Computed values

We ran RPBE on a La2Ni4CuGe3(103) slab (P4mm) and found that its ΔE_CO* (RPBE) is -1.24 eV. When a NiAs-type PtSn(10-10) slab (P63/mmc) (slab: large) is calculated with RPBE, the ΔE_CO* (RPBE) is -0.37 eV. We ran RPBE on a HfRhGe(11-21) slab (P-62m) and found that its ΔE_CO* (RPBE) is -1.269 eV. When a (0001) slab of tsumoite (BiTe) is calculated with RPBE, the ΔE_CO* (RPBE) is 0.00 eV, the ΔE_COOH* (RPBE) is 1.27 eV and the CO adsorption energy minus COOH adsorption energy using the RPBE functional is -1.28 eV. When the (112) surface of PdAu3 (I4/mmm) is calculated with RPBE, the ΔE_CO* (RPBE) is -0.91 eV, the ΔE_COOH* (RPBE) is -0.16 eV and the CO adsorption energy minus COOH adsorption energy using the RPBE functional is -0.75 eV. When a BaAuGa(201) slab (P213) is calculated with RPBE, the ΔE_CO* (RPBE) is -0.55 eV. When a WIr2(001) slab (Cmcm) (slab: large) is calculated with RPBE, the ΔE_CO* (RPBE) is -1.891 eV. When a RbLaAg2Sb2(0001) slab (P-3m1) is calculated with RPBE (remark: relaxed again to a volume 10% larger than its try's), the ΔE_CO* (RPBE) is -0.18 eV. We ran RPBE on a La2Pt3Si(111) slab (Pmm2) and found that its ΔE_CO* (RPBE) is -0.995 eV. We ran RPBE on a V3Ru4Si(11-20) slab (R-3m) (slab: large) and found that its ΔE_CO* (RPBE) is -1.729 eV. We ran RPBE on a SrRh6As4(20-21) slab (P-6m2) and found that its ΔE_CO* (RPBE) is -2.13 eV. We ran RPBE on a LaRh6Sb4(20-21) slab (P-6m2) and found that its ΔE_CO* (RPBE) is -2.25 eV.